We ran r²SCAN ΔSCF on r²SCAN+rVV10 geometries on a C atom (bonded to 3 H and Al; one of 2 alike) of intact adsorbed AlMe2(OiPr) on TiN(111) with a complete NH monolayer at the would-be N positions (surface coverage 1.08 nm⁻²) (remark: not checked against measurements; an idealized termination) and found that its initial-state part of the C 1s shift (relative to C bonded to 3 H and Al in gaseous AlMe2(OiPr), after adding the adsorbate-free surface's work function) is -1.68 eV. When a C atom (bonded to H and 2 O, and to O of the surface) of intact adsorbed HCOOH on bare hexagonal La2O3(0001) (coverage 0.83 per nm²) is calculated with r²SCAN ΔSCF on r²SCAN+rVV10 geometries (remark: not checked against measurements; at best metastable, as a reacted form is lower; a bond of the surface opens), the initial-state C 1s core-level shift vs. C bonded to H and 2 O in gas-phase HCOOH is -0.33 eV. We ran PBEsol ΔSCF on HSE06 geometries on a C atom (bonded to 3 Si at 1.77 to 1.78 Å; 2.1 Å from the defect's centre; 5.7 Å into the 4H-SiC from the interface at the C face (000-1) of 4H-SiC) (the lower in binding energy of 2 such) at a Si vacancy (charge -3; spin moment 1 μB; 6.4 Å into the 4H-SiC from the interface at the C face (000-1) of 4H-SiC) in a stack of SiO2 on 4H-SiC(0001) and (000-1) (remark: atoms' shifts narrowly missed their lab check; one small model of the interface) and found that its initial-state component of the C 1s binding-energy shift, referenced to the average peak position inside pristine 4H-SiC is -2.46 eV and its screening contribution to the C 1s binding-energy shift, referenced to the average peak position inside the 4H-SiC without the defect is -0.40 eV. When a C atom (bonded to H and 3 F) of intact adsorbed CHF3 on amorphous HfO2 with 6.7 F per nm² (coverage 0.84 per nm²) is calculated with r²SCAN ΔSCF on r²SCAN+rVV10 geometries (remark: not checked against measurements; one small patch, and a learned potential made the glass; the surface is metastable, as it has a lower form), the initial-state C 1s core-level shift vs. C bonded to H and 3 F in gas-phase CHF3 is 1.03 eV.